Simulation summary

## a free-standing (100) film of 6 cation layers cut from monoclinic (P21/c) Hf0.5Zr0.5O2, Hf and Zr in alternate planes, with 1 × (O added as a peroxide) on each face per 27 Å² cell
r2SCAN+rVV10 results
remark: not checked against measurements; the k-mesh can miss a band edge
EA (bulk band edge, higher-vacuum-level surface): 4.61 eV
depth of the bulk conduction band minimum below vacuum on the lower-vacuum-level side: 3.68 eV

## substrate-free HfO₂ film with a thickness of 2 cation layers, cut parallel to the (001) plane of the polar Pca21 crystal, P ∥ c, OH⁻(ads) on the P+ face and H⁺(ads) on the P− face, 1 of each per 26 Å² cell
one-shot HSE06 on r2SCAN+rVV10 orbitals and geometries results
remark: not checked against measurements; sensitive to the arrangement of H; the k-mesh can miss a band edge
electron affinity E_vac − EC (bulk EC, surface with positive bound polarization charge): 1.52 eV
χ (bulk CBM, P⁻ surface): 1.20 eV